Compound	Method	Remark	Result
interface between TaGe2 and BAs(110)	r2SCAN with HSE06 band edges	this method failed a lab check: a barrier's change between two contacts on one III–V crystal; this method failed a lab check: a barrier's change between two nitrides or other such compounds on Si or Ge	electron barrier 1.59 eV; hole barrier 0.17 eV
interface between Nb3Ga and c-BN(001)	r2SCAN with HSE06 band edges	this method failed its lab check	electron barrier 3.79 eV; hole barrier 1.99 eV
P4/mmm BaNb4O6(001) on I-42d CdSiAs2(101)	r2SCAN+rVV10 with HSE06 band edges	this method failed a lab check: a barrier's change between two metals on one substrate	electron barrier 1.06 eV; hole barrier 0.40 eV
GaN/Ge0.9Mg0.1O1.9 interface	r2SCAN with hybrid band edges	a learned potential made the glass; this method failed a lab check: barrier for electrons	electron barrier 0.862 eV